First-principles data

trigonal HfBaP2O8 in P-3m1, (0001) plane strained biaxially by -0.75% | PBEsol (remark: without LO-TO splitting) | highest Γ-point phonon frequency: 1194 cm^-1
Li2MgSnTe4 in P2/m | PET-OMat-S (machine-learned potential) | atomic volume: 26.9 Å³/atom